Simulation summary

| Formula | Symmetry | Theory | Remark | net magnetization [μB/atom] |
|---|---|---|---|---|
| KBa4Nb3S12 | P1 | r2SCAN meta-GGA | - | 0.00 |
| AlInP₂S₈ | P222 | rev-vdW-DF2 | - | 0.00 |
| InZn₂Lu | Fm3̄m | r2SCAN meta-GGA | - | 0.00 |
| SrSbSe₂F | P2₁/c | r2SCAN+rVV10 | - | 0.00 |
| Ni₆Sr₆Li₁₇ | Fm3̄m | r2SCAN meta-GGA | - | 0.00 |
| TlAu₃Si | Pm3̄m | r2SCAN meta-GGA | - | 0.00 |
| NbKO₂ | P6₃/mmc | r2SCAN meta-GGA | - | 0.00 |
| KNbCl6 | R3 | r2SCAN+rVV10 | - | 0.00 |
| GaNiSc₂ | Fm3̄m | r2SCAN meta-GGA | - | 0.00 |
| LaGe₃ | R3̄m | r2SCAN meta-GGA | - | 0.00 |
| CuHoPF | P4/nmm | r2SCAN meta-GGA | 4f moments left out | 0.00 |
| KBr₂ClO₂ | C2 | r2SCAN meta-GGA | - | 0.00 |
| HgNaPO₄ | Cmcm | r2SCAN meta-GGA | - | 0.00 |
| GaAgTl₂F₆ | Fm3̄m | r2SCAN meta-GGA | - | 0.00 |
| CaBe2Cl6 | C2/c | r2SCAN+rVV10 | - | 0.00 |
| KCa₃C₂O₆F₃ | P321 | r2SCAN meta-GGA | - | 0.00 |
| defect chalcopyrite zinc thiogallate | I4̄ | r2SCAN meta-GGA | - | 0.00 |
| Ge₂As₂Te₅ | P3̄m1 | optB86b-vdW | - | 0.00 |
| ScTc3C | Pm-3m | DFT (PBEsol) | - | 0.24 |
| Ti₂MgCa₄N₆ | C2/m | r2SCAN meta-GGA | - | 0.00 |
| Sr₂P₂Se₆ | P2₁/c | r2SCAN meta-GGA | - | 0.00 |
| Ru₃Sc₂Si | P6₃/mmc | r2SCAN meta-GGA | the magnetic order is undecided | 0.30 |
| Sn₃ZnCuP₅ | P2₁ | r2SCAN+rVV10 | - | 0.00 |
| AlYF₆ | R3̄ | r2SCAN meta-GGA | - | 0.00 |
| AuAc | Cmcm | r2SCAN meta-GGA | - | 0.00 |
| YTl₂SbS₄ | R3̄m | r2SCAN meta-GGA | - | 0.00 |
| BSeCl | Amm2 | r2SCAN+rVV10 | - | 0.00 |
| ordered K₀.₅Na₀.₅Bi | P2₁/c | r2SCAN+rVV10 | - | 0.00 |
| Yb2InGe2 | P4/mbm | r2SCAN meta-GGA | - | 0.00 |
| Ti₃NaN₄ | R3̄m | r2SCAN meta-GGA | - | 0.00 |
| MoBiLuO₆ | Pca2₁ | DFT (PBEsol) | - | 0.00 |
| delafossite copper tantalum nitride | - | r2SCAN meta-GGA | - | 0.00 |